Calculated properties

Formula; Symmetry; Theory; Result
orthorhombic CdZn₂S₃; Imm2, No. 44; optB86b-vdW; theoretical VBM–CBM gap 1.54 eV
orthorhombic Ga₅AlAs₆; C222, No. 21; HSE06; formation energy per atom -0.49 eV per atom